DFT results

GGA-PBEsol run on C-type yttria, migration of the C interstitial, path: the lowest for long-range travel, charge +4 (remark: a rival form or path lies close; not checked against measurements) finished: lowest eigenvalue of the saddle-point elastic dipole tensor relative to the orientation-averaged ground state (positive for lattice expansion) = -10.3 eV, intermediate principal value of the saddle-point elastic dipole tensor relative to the orientation-averaged ground state (positive = expansive) = 0.2 eV, highest principal value of the activation elastic dipole tensor (saddle point minus orientation-averaged ground state, positive for expansion) = 1.1 eV